First-principles data

Q: What does r²SCAN+rVV10 give for HfO2:Ba (Pca2₁, 3.12% cation-site substitution, 1.56% of O sites vacant for charge balance) (lattice-matched to the polar phase's (001) plane under +2% biaxial strain, own minimum-energy orientation, cation disorder from a single Hf31BaO63 SQS) (remark: not checked against measurements)?
A: The smallest pseudocubic lattice constant is 4.969 Å, the second-longest pseudocubic lattice parameter is 5.119 Å and the largest pseudocubic lattice parameter is 5.358 Å.

Q: What does rev-vdW-DF2 with spin-orbit coupling give for a 5-layer stack of MoS2 in AbA BcB CaC AbA BaB stacking (sites lettered from the bottom, anions in capitals) (remark: not checked against measurements)?
A: The conduction band minimum at 0.56 of the way along Γ–K relative to the top vacuum level is -4.691 eV, the layer 1 contribution to the CBM (layers counted from the bottom) is 30 %, the layer 2 contribution to the CBM (layers counted from the bottom) is 39 %, the layer 3 contribution to the CBM (layers counted from the bottom) is 22 %, the layer 4 contribution to the CBM (layers counted from the bottom) is 7 % and the layer 5 contribution to the CBM (layers counted from the bottom) is 2 %.

Q: What does r2SCAN give for Bi substituting for Cu (Bi_Cu) in cuprite (Cu2O) (remark: the spin is unsure)?
A: The unpaired-electron count n_unp at a net charge of +2 is 0.0, the unpaired-electron count n_unp at a net charge of +1 is 1, the unpaired-electron count n_unp at a net charge of 0 is 2, the unpaired-electron count n_unp at a net charge of -1 is 1, the local magnetic moment on the Bi atom in charge state +1, within its PAW sphere is 0.30 μB and the local magnetic moment on the Bi atom in charge state 0, within its PAW sphere is 0.57 μB.

Q: What does ωB97X-D3(BJ) give for the gas-phase reaction SiF4 + HI → SiF3I + HF?
A: The newly formed Si–I bond distance in product 1 is 2.37 Å, the Si–I Mayer bond order in the first product (new bond) is 1.26, the q_Si (Hirshfeld, product 1) is 0.53 e, the length of the new hydrogen–fluorine bond in the second reaction product is 0.93 Å and the BO_Mayer(H–F) of the new bond in product 2 is 0.97.

Q: What does one-shot HSE06 on r²SCAN+rVV10 orbitals and geometries give for a free-standing (111) slab of polar orthorhombic (Pca21) ZrO2 with 5 cation layers (polar c direction, relaxed lateral lattice parameters, as-cut area basis, both faces bare) (remark: not checked against measurements; includes the effect of the field from its faces' net charge)?
A: The surface excess energy per unit area relative to the parent crystal, averaged over both sides is 1.202 J m-2 and the ΔE_tot w.r.t. the bulk P21/c phase is 405.6 meV per cation.

Task: estimate the r²SCAN+rVV10 result for the reaction SiHCl3(g) → SiHCl2* + Cl* (dissociative adsorption; SiHCl2 goes to the Ge atom and Cl to the Si atom) at the two atoms of one dimer (bare Si and bare Ge) on H-terminated Si0.75Ge0.25(001)-(2×1) apart from the reaction site, pseudomorphically strained to Si (−1.0%) (2.36 nm² surface cell) (remark: one random arrangement of the alloy).
Answer: change in activation energy on including ZPE, with the adsorbed state as the initial state -0.01 eV, ΔZPE of the transition state relative to the separated reactants 0.00 eV, zero-point correction to E_ads before reaction 0.01 eV and zero-point vibrational energy (ZPVE) correction to the reaction energy of the product relative to the separated reactants 0.02 eV

Q: What does ωB97X-D3(BJ) give for the transition state of the gas-phase silylation Ir(EtCp)(cod) + SiH4 → Ir(SiH3)(cod) + EtCpH (singlet path, step 1 of 2; EtCpH: 1-ethylcyclopentadiene, cod: 1,5-cyclooctadiene)?
A: The imaginary frequency ν‡ (absolute value) is 167 cm-1 and the Hirshfeld charge of the first reactant fragment is 0.02 e.

Q: What does r²SCAN+rVV10 give for one H2 molecule in hydrogenated amorphous silicon carbonitride (SiCN:H) with 39% H (modelled as Si36N22C28H54) (at one cell's bottleneck, in a ring of 13 Si, 10 C and 3 N atoms, centred 1.99 Å from the nearest atom of the undisturbed glass, closest contact H to H 2.13 Å) (remark: the glass is a bond-switching model)?
A: The site-to-site jump distance across the barrier is 5.4 Å, the largest net atomic displacement in the glass network on barrier crossing is 0.1 Å, the single-hop migration barrier from the shallower site (coarser settings) is 0.31 eV and the activation energy for that single hop out of the deeper well (coarser computational settings) is 0.32 eV.